Computed values

BaCuSnO4 (space group I4mm) by MACE-MPA-0 (machine-learned potential) -> lowest optical phonon frequency at Γ (imaginary shown as negative) -127.0 1/cm
La2PbS4 (space group I-42d), +3% uniaxial strain parallel to [110] by DFT-PBE -> cell parameter a 8.892 angstrom, c-axis length 8.744 angstrom, calculated density 5.898 g cm⁻³, mean distance to the closest neighbouring atom 2.912 angstrom, minimum distance from Pb to its nearest neighbors 2.986 angstrom, d_max from Pb to its first coordination shell 3.258 angstrom
AuNi3Ag2Sn2 (space group Pmm2) by DFT-PBE -> ΔH_f -0.02 eV/atom
SnSi2S6 (space group C2) by MACE-MPA-0+D3(BJ) (machine-learned potential) -> volume 22.8 Å^3/atom
monoclinic HfO2 by DFT-PBE (remark: doubtful) -> directionally averaged hole effective mass (harmonic mean) 2.422 m₀
LuAl3O6 (space group R3) by MACE-MPA-0 (machine-learned potential) -> elastic stiffness constant C44 98.55 GPa, polycrystalline Poisson's ratio ν (Hill average) 0.276, polycrystalline longitudinal sound velocity 7.389 km/s, polycrystalline transverse sound velocity 4.109 km/s, elastic Debye temperature θ_D 637.7 K
Sr3HfTi2O9 (space group P-3m1) by optB86b-vdW (remark: doubtful: it includes the strain energy of another functional's geometry) -> ΔH_f -3.47 eV/atom
BaSr2O3 (space group P-3m1), P3m1 ordering, 33% unlike pairs by DFT-PBE (remark: doubtful: it includes the strain energy of another functional's geometry) -> ΔE relative to the P-3m1 ordered structure (33% unlike pairs) -0.105 meV/atom
Mg5Co9As7 (space group P-6) by PET-OMat-S (machine-learned potential) -> ΔH_f -0.30 eV/atom
ordered Al0.5Ga0.5Sb (space group P3m1) by DFT-PBEsol -> calculated energy gap 0.15 eV
HgZrH6 (space group R-3m) by DFT-PBE -> density of states within about 0.2 eV of the Fermi energy 0.216 states/eV per atom
LiInSe2 (space group Pna21) by WC -> calculated energy gap 1.65 eV; vs experimental value: band gap = 2.86 eV